First-principles data

gaseous SiH3(SMe), name: (methanethiolato)silane
functional: binary-encounter-Bethe (BEB) theory on G0W0 levels//ωB97X-D3(BJ)
remark: not checked against measurements
total cross section for ionization by electron impact at 10 eV: 0.119 Å²
total cross section for ionization by electron impact at 12 eV: 0.623 Å²
total cross section for ionization by electron impact at 15 eV: 2.11 Å²
total cross section for ionization by electron impact at 20 eV: 5.03 Å²
total cross section for ionization by electron impact at 30 eV: 8.91 Å²
total cross section for ionization by electron impact at 50 eV: 11.5 Å²

gaseous PdS, name: palladium monosulfide
functional: binary-encounter-Bethe (BEB) theory on G0W0 levels//ωB97X-D3(BJ)
remark: not checked against measurements
total cross section for ionization by electron impact at 10 eV: 0.366 Å²
total cross section for ionization by electron impact at 12 eV: 1.41 Å²
total cross section for ionization by electron impact at 15 eV: 3.21 Å²
total cross section for ionization by electron impact at 20 eV: 5.54 Å²
total cross section for ionization by electron impact at 30 eV: 8.45 Å²
total cross section for ionization by electron impact at 50 eV: 10.6 Å²

gaseous Cu(hfac), name: (hexafluoroacetylacetonato)copper
functional: binary-encounter-Bethe (BEB) theory on G0W0 levels//ωB97X-D3(BJ)
remark: not checked against measurements
total cross section for ionization by electron impact at 10 eV: 0.0468 Å²
total cross section for ionization by electron impact at 12 eV: 0.446 Å²
total cross section for ionization by electron impact at 15 eV: 1.36 Å²
total cross section for ionization by electron impact at 20 eV: 4.35 Å²
total cross section for ionization by electron impact at 30 eV: 10.7 Å²
total cross section for ionization by electron impact at 50 eV: 17.7 Å²

gaseous ScPhCl2, name: dichloro(phenyl)scandium
functional: binary-encounter-Bethe (BEB) theory on Hartree-Fock orbitals with an ωB97M-V threshold
remark: not checked against measurements
total cross section for ionization by electron impact at 10 eV: 0.0780 Å²
total cross section for ionization by electron impact at 12 eV: 0.782 Å²
total cross section for ionization by electron impact at 15 eV: 3.25 Å²
total cross section for ionization by electron impact at 20 eV: 8.04 Å²
total cross section for ionization by electron impact at 30 eV: 14.7 Å²
total cross section for ionization by electron impact at 50 eV: 20.1 Å²

gaseous BCl2(NiPr2), name: dichloro(diisopropylamino)borane
functional: binary-encounter-Bethe (BEB) theory on G0W0 levels//ωB97X-D3(BJ)
remark: not checked against measurements
total cross section for ionization by electron impact at 10 eV: 0.0553 Å²
total cross section for ionization by electron impact at 12 eV: 0.527 Å²
total cross section for ionization by electron impact at 15 eV: 3.19 Å²
total cross section for ionization by electron impact at 20 eV: 9.63 Å²
total cross section for ionization by electron impact at 30 eV: 18.9 Å²
total cross section for ionization by electron impact at 50 eV: 26.5 Å²

gaseous GeCl2I, name: dichloroiodogermyl radical
functional: binary-encounter-Bethe (BEB) theory on G0W0 levels//ωB97X-D3(BJ)
remark: not checked against measurements
total cross section for ionization by electron impact at 10 eV: 0.0750 Å²
total cross section for ionization by electron impact at 12 eV: 0.842 Å²
total cross section for ionization by electron impact at 15 eV: 3.39 Å²
total cross section for ionization by electron impact at 20 eV: 7.41 Å²
total cross section for ionization by electron impact at 30 eV: 12.3 Å²
total cross section for ionization by electron impact at 50 eV: 15.4 Å²

gaseous PMe2(NEtMe), name: (ethylmethylamino)dimethylphosphine
functional: binary-encounter-Bethe (BEB) theory on G0W0 levels//ωB97X-D3(BJ)
remark: not checked against measurements
total cross section for ionization by electron impact at 10 eV: 0.561 Å²
total cross section for ionization by electron impact at 12 eV: 1.33 Å²
total cross section for ionization by electron impact at 15 eV: 3.42 Å²
total cross section for ionization by electron impact at 20 eV: 8.40 Å²
total cross section for ionization by electron impact at 30 eV: 15.5 Å²
total cross section for ionization by electron impact at 50 eV: 21.0 Å²

gaseous MoCl(CO)5, name: pentacarbonylchloromolybdenum
functional: binary-encounter-Bethe (BEB) theory on G0W0 levels//ωB97X-D3(BJ)
remark: not checked against measurements
total cross section for ionization by electron impact at 10 eV: 0.599 Å²
total cross section for ionization by electron impact at 12 eV: 1.77 Å²
total cross section for ionization by electron impact at 15 eV: 3.82 Å²
total cross section for ionization by electron impact at 20 eV: 8.16 Å²
total cross section for ionization by electron impact at 30 eV: 15.6 Å²
total cross section for ionization by electron impact at 50 eV: 22.0 Å²

gaseous PhCHO, name: benzaldehyde
functional: binary-encounter-Bethe (BEB) theory on G0W0 levels//ωB97X-D3(BJ)
remark: not checked against measurements
total cross section for ionization by electron impact at 10 eV: 0.0819 Å²
total cross section for ionization by electron impact at 12 eV: 0.823 Å²
total cross section for ionization by electron impact at 15 eV: 2.34 Å²
total cross section for ionization by electron impact at 20 eV: 5.80 Å²
total cross section for ionization by electron impact at 30 eV: 11.2 Å²
total cross section for ionization by electron impact at 50 eV: 15.9 Å²

gaseous SiCl2(OtBu), name: (tert-butoxo)dichlorosilicon
functional: binary-encounter-Bethe (BEB) theory on G0W0 levels//ωB97X-D3(BJ)
remark: not checked against measurements
total cross section for ionization by electron impact at 10 eV: 0.140 Å²
total cross section for ionization by electron impact at 12 eV: 0.468 Å²
total cross section for ionization by electron impact at 15 eV: 2.63 Å²
total cross section for ionization by electron impact at 20 eV: 7.81 Å²
total cross section for ionization by electron impact at 30 eV: 15.3 Å²
total cross section for ionization by electron impact at 50 eV: 21.3 Å²

gaseous TaF4(NiPr2), name: (diisopropylamido)tetrafluorotantalum
functional: binary-encounter-Bethe (BEB) theory on Hartree-Fock orbitals with an ωB97M-V threshold
remark: not checked against measurements
total cross section for ionization by electron impact at 10 eV: 0.0550 Å²
total cross section for ionization by electron impact at 12 eV: 0.298 Å²
total cross section for ionization by electron impact at 15 eV: 0.990 Å²
total cross section for ionization by electron impact at 20 eV: 4.72 Å²
total cross section for ionization by electron impact at 30 eV: 12.3 Å²
total cross section for ionization by electron impact at 50 eV: 19.8 Å²

gaseous iPrNH2, name: isopropylamine
functional: binary-encounter-Bethe (BEB) theory on G0W0 levels//ωB97X-D3(BJ)
remark: not checked against measurements
total cross section for ionization by electron impact at 10 eV: 0.0476 Å²
total cross section for ionization by electron impact at 12 eV: 0.296 Å²
total cross section for ionization by electron impact at 15 eV: 1.33 Å²
total cross section for ionization by electron impact at 20 eV: 3.89 Å²
total cross section for ionization by electron impact at 30 eV: 7.78 Å²
total cross section for ionization by electron impact at 50 eV: 11.0 Å²

gaseous As(SMe)3, name: tris(methanethiolato)arsine
functional: binary-encounter-Bethe (BEB) theory on G0W0 levels//ωB97X-D3(BJ)
remark: not checked against measurements
total cross section for ionization by electron impact at 10 eV: 0.809 Å²
total cross section for ionization by electron impact at 12 eV: 2.72 Å²
total cross section for ionization by electron impact at 15 eV: 6.24 Å²
total cross section for ionization by electron impact at 20 eV: 12.5 Å²
total cross section for ionization by electron impact at 30 eV: 20.6 Å²
total cross section for ionization by electron impact at 50 eV: 26.0 Å²

gaseous BH2Ph, name: phenylborane
functional: binary-encounter-Bethe (BEB) theory on G0W0 levels//ωB97X-D3(BJ)
remark: not checked against measurements
total cross section for ionization by electron impact at 10 eV: 0.143 Å²
total cross section for ionization by electron impact at 12 eV: 0.818 Å²
total cross section for ionization by electron impact at 15 eV: 2.67 Å²
total cross section for ionization by electron impact at 20 eV: 6.32 Å²
total cross section for ionization by electron impact at 30 eV: 11.7 Å²
total cross section for ionization by electron impact at 50 eV: 15.8 Å²

gaseous GaCl2(NC4H8), name: dichloro(pyrrolidino)gallium
functional: binary-encounter-Bethe (BEB) theory on G0W0 levels//ωB97X-D3(BJ)
remark: not checked against measurements
total cross section for ionization by electron impact at 10 eV: 0.139 Å²
total cross section for ionization by electron impact at 12 eV: 0.495 Å²
total cross section for ionization by electron impact at 15 eV: 3.04 Å²
total cross section for ionization by electron impact at 20 eV: 8.09 Å²
total cross section for ionization by electron impact at 30 eV: 15.2 Å²
total cross section for ionization by electron impact at 50 eV: 21.0 Å²

gaseous MoPhF5, name: pentafluoro(phenyl)molybdenum
functional: binary-encounter-Bethe (BEB) theory on G0W0 levels//ωB97X-D3(BJ)
remark: not checked against measurements
total cross section for ionization by electron impact at 10 eV: 0.0111 Å²
total cross section for ionization by electron impact at 12 eV: 0.586 Å²
total cross section for ionization by electron impact at 15 eV: 1.89 Å²
total cross section for ionization by electron impact at 20 eV: 6.03 Å²
total cross section for ionization by electron impact at 30 eV: 13.2 Å²
total cross section for ionization by electron impact at 50 eV: 20.1 Å²

gaseous GeCl2(thf), name: dichloro(tetrahydrofuran)germanium
functional: binary-encounter-Bethe (BEB) theory on G0W0 levels//ωB97X-D3(BJ)
remark: not checked against measurements
total cross section for ionization by electron impact at 10 eV: 0.141 Å²
total cross section for ionization by electron impact at 12 eV: 1.03 Å²
total cross section for ionization by electron impact at 15 eV: 3.84 Å²
total cross section for ionization by electron impact at 20 eV: 9.01 Å²
total cross section for ionization by electron impact at 30 eV: 16.4 Å²
total cross section for ionization by electron impact at 50 eV: 22.2 Å²

gaseous PdCl, name: palladium monochloride
functional: binary-encounter-Bethe (BEB) theory on G0W0 levels//ωB97X-D3(BJ)
remark: not checked against measurements
total cross section for ionization by electron impact at 10 eV: 0.0395 Å²
total cross section for ionization by electron impact at 12 eV: 0.764 Å²
total cross section for ionization by electron impact at 15 eV: 2.44 Å²
total cross section for ionization by electron impact at 20 eV: 4.76 Å²
total cross section for ionization by electron impact at 30 eV: 7.62 Å²
total cross section for ionization by electron impact at 50 eV: 9.81 Å²

gaseous Htriaz, name: 1,3-diisopropyltriazene
functional: binary-encounter-Bethe (BEB) theory on G0W0 levels//ωB97X-D3(BJ)
remark: not checked against measurements
total cross section for ionization by electron impact at 10 eV: 0.277 Å²
total cross section for ionization by electron impact at 12 eV: 0.822 Å²
total cross section for ionization by electron impact at 15 eV: 2.92 Å²
total cross section for ionization by electron impact at 20 eV: 8.12 Å²
total cross section for ionization by electron impact at 30 eV: 15.9 Å²
total cross section for ionization by electron impact at 50 eV: 22.5 Å²

gaseous Ir(SiH3), name: (silyl)iridium
functional: binary-encounter-Bethe (BEB) theory on G0W0 levels//ωB97X-D3(BJ)
remark: not checked against measurements
total cross section for ionization by electron impact at 10 eV: 0.431 Å²
total cross section for ionization by electron impact at 12 eV: 1.60 Å²
total cross section for ionization by electron impact at 15 eV: 3.96 Å²
total cross section for ionization by electron impact at 20 eV: 7.10 Å²
total cross section for ionization by electron impact at 30 eV: 10.7 Å²
total cross section for ionization by electron impact at 50 eV: 12.8 Å²

gaseous InI3, name: indium triiodide
functional: binary-encounter-Bethe (BEB) theory on Hartree-Fock orbitals with an ωB97M-V threshold
remark: not checked against measurements
total cross section for ionization by electron impact at 10 eV: 0.153 Å²
total cross section for ionization by electron impact at 12 eV: 1.98 Å²

gaseous Ge(O)Me2, name: dimethyloxogermanium
functional: binary-encounter-Bethe (BEB) theory on G0W0 levels//ωB97X-D3(BJ)
remark: not checked against measurements
total cross section for ionization by electron impact at 10 eV: 0.0579 Å²
total cross section for ionization by electron impact at 12 eV: 0.499 Å²
total cross section for ionization by electron impact at 15 eV: 1.56 Å²
total cross section for ionization by electron impact at 20 eV: 4.17 Å²
total cross section for ionization by electron impact at 30 eV: 7.87 Å²
total cross section for ionization by electron impact at 50 eV: 10.9 Å²

gaseous TaI5, name: tantalum pentaiodide
functional: binary-encounter-Bethe (BEB) theory on G0W0 levels//ωB97X-D3(BJ)
remark: not checked against measurements
total cross section for ionization by electron impact at 10 eV: 1.04 Å²
total cross section for ionization by electron impact at 12 eV: 4.52 Å²
total cross section for ionization by electron impact at 15 eV: 11.5 Å²
total cross section for ionization by electron impact at 20 eV: 20.0 Å²
total cross section for ionization by electron impact at 30 eV: 29.2 Å²
total cross section for ionization by electron impact at 50 eV: 33.5 Å²

gaseous GeH3I, name: iodogermane
functional: binary-encounter-Bethe (BEB) theory on G0W0 levels//ωB97X-D3(BJ)
remark: not checked against measurements
total cross section for ionization by electron impact at 10 eV: 0.0496 Å²
total cross section for ionization by electron impact at 12 eV: 0.941 Å²
total cross section for ionization by electron impact at 15 eV: 2.85 Å²
total cross section for ionization by electron impact at 20 eV: 5.59 Å²
total cross section for ionization by electron impact at 30 eV: 8.81 Å²
total cross section for ionization by electron impact at 50 eV: 10.5 Å²

gaseous InMe(NH2)2, name: diamido(methyl)indium
functional: binary-encounter-Bethe (BEB) theory on G0W0 levels//ωB97X-D3(BJ)
remark: not checked against measurements
total cross section for ionization by electron impact at 10 eV: 0.246 Å²
total cross section for ionization by electron impact at 12 eV: 1.03 Å²
total cross section for ionization by electron impact at 15 eV: 2.49 Å²
total cross section for ionization by electron impact at 20 eV: 5.37 Å²
total cross section for ionization by electron impact at 30 eV: 9.38 Å²
total cross section for ionization by electron impact at 50 eV: 12.9 Å²

gaseous AgH, name: silver monohydride
functional: binary-encounter-Bethe (BEB) theory on G0W0 levels//ωB97X-D3(BJ)
remark: not checked against measurements
total cross section for ionization by electron impact at 10 eV: 0.168 Å²
total cross section for ionization by electron impact at 12 eV: 0.535 Å²
total cross section for ionization by electron impact at 15 eV: 1.44 Å²
total cross section for ionization by electron impact at 20 eV: 2.91 Å²
total cross section for ionization by electron impact at 30 eV: 4.69 Å²
total cross section for ionization by electron impact at 50 eV: 6.04 Å²

gaseous PtO, name: platinum monoxide
functional: binary-encounter-Bethe (BEB) theory on Hartree-Fock orbitals with an ωB97M-V threshold
remark: not checked against measurements
total cross section for ionization by electron impact at 10 eV: 0.0275 Å²
total cross section for ionization by electron impact at 12 eV: 0.297 Å²
total cross section for ionization by electron impact at 15 eV: 1.22 Å²

gaseous ZnMe(OtBu), name: (tert-butoxo)(methyl)zinc
functional: binary-encounter-Bethe (BEB) theory on G0W0 levels//ωB97X-D3(BJ)
remark: not checked against measurements
total cross section for ionization by electron impact at 10 eV: 0.0751 Å²
total cross section for ionization by electron impact at 12 eV: 0.565 Å²
total cross section for ionization by electron impact at 15 eV: 2.33 Å²
total cross section for ionization by electron impact at 20 eV: 6.47 Å²
total cross section for ionization by electron impact at 30 eV: 12.6 Å²
total cross section for ionization by electron impact at 50 eV: 17.9 Å²

gaseous SnH2(CF3), name: dihydrido(trifluoromethyl)tin
functional: binary-encounter-Bethe (BEB) theory on G0W0 levels//ωB97X-D3(BJ)
remark: not checked against measurements
total cross section for ionization by electron impact at 10 eV: 0.102 Å²
total cross section for ionization by electron impact at 12 eV: 0.368 Å²
total cross section for ionization by electron impact at 15 eV: 1.17 Å²
total cross section for ionization by electron impact at 20 eV: 2.92 Å²
total cross section for ionization by electron impact at 30 eV: 5.94 Å²
total cross section for ionization by electron impact at 50 eV: 8.59 Å²

gaseous B(SiH3), name: (silyl)boron
functional: binary-encounter-Bethe (BEB) theory on G0W0 levels//ωB97X-D3(BJ)
remark: not checked against measurements; a structure keeps a stray imaginary mode
total cross section for ionization by electron impact at 10 eV: 0.351 Å²
total cross section for ionization by electron impact at 12 eV: 0.835 Å²
total cross section for ionization by electron impact at 15 eV: 1.83 Å²
total cross section for ionization by electron impact at 20 eV: 3.70 Å²
total cross section for ionization by electron impact at 30 eV: 5.99 Å²
total cross section for ionization by electron impact at 50 eV: 7.24 Å²

gaseous Hf(NMe2)3(SMe), name: tris(dimethylamido)(methanethiolato)hafnium
functional: binary-encounter-Bethe (BEB) theory on G0W0 levels//ωB97X-D3(BJ)
remark: not checked against measurements
total cross section for ionization by electron impact at 10 eV: 1.41 Å²
total cross section for ionization by electron impact at 12 eV: 3.51 Å²
total cross section for ionization by electron impact at 15 eV: 7.63 Å²
total cross section for ionization by electron impact at 20 eV: 16.3 Å²
total cross section for ionization by electron impact at 30 eV: 28.2 Å²
total cross section for ionization by electron impact at 50 eV: 37.4 Å²

gaseous MoEtCl4, name: tetrachloro(ethyl)molybdenum
functional: binary-encounter-Bethe (BEB) theory on G0W0 levels//ωB97X-D3(BJ)
remark: not checked against measurements
total cross section for ionization by electron impact at 10 eV: 0.0650 Å²
total cross section for ionization by electron impact at 12 eV: 0.710 Å²
total cross section for ionization by electron impact at 15 eV: 3.86 Å²
total cross section for ionization by electron impact at 20 eV: 9.93 Å²
total cross section for ionization by electron impact at 30 eV: 17.9 Å²
total cross section for ionization by electron impact at 50 eV: 24.0 Å²